triclinic Li₃SrAlO₄ (space group #2) was studied in r2SCAN, where its magnetization M equals 0.00 μB per atom. triclinic ordered Hg₀.₃₁₂₅Cd₀.₆₈₇₅P₂ (space group #1) was studied in r2SCANh, where its magnetization M equals 0.00 μB per atom. tetragonal MgNb₃Ru₄ (space group #139) was studied in r2SCAN, where its magnetization M equals 0.00 μB per atom. Ta2W6CoAl (space group Cmmm) was studied in r2SCAN, where its magnetization M equals 0.00 μB per atom. Within r2SCAN+rVV10, monoclinic K₅As₄ (space group #5) is found to have a magnetization M of 0.00 μB per atom. Within r2SCAN, tetragonal ThGeSe (space group #139) is found to have a magnetization M of 0.00 μB per atom. Within r2SCAN, Zr4C3N (space group Pm-3m) is found to have a magnetization M of 0.00 μB per atom. Within r2SCAN, trigonal Ca₂YAu₂O₄Cl (space group #164) is found to have a magnetization M of 0.00 μB per atom. monoclinic In₂₃MoAs₇Te₂₄Se (space group #8) was studied in r2SCAN+rVV10 (remark: the magnetic order is undecided), where its magnetization M equals 0.07 μB per atom. Within r2SCAN, KCa3Pb3Cl13 (space group R3) is found to have a magnetization M of 0.00 μB per atom. Within r2SCAN, Cu16SiB16S31 (space group P2) is found to have a magnetization M of 0.00 μB per atom. Sc5Ir4Ga (space group P4/m) was studied in r2SCAN, where its magnetization M equals 0.00 μB per atom. trigonal Si₅As₃H (space group #164) was studied in r2SCAN, where its magnetization M equals 0.00 μB per atom. tetragonal K₂PdSi₅S₁₂ (space group #125) was studied in r2SCAN, where its magnetization M equals 0.00 μB per atom. Within r2SCAN, cubic CsSm₆₃ (space group #225) (remark: 4f moments left out) is found to have a magnetization M of 0.00 μB per atom. monoclinic MgZnBe₂Te₄ (space group #10) was studied in r2SCAN, where its magnetization M equals 0.00 μB per atom.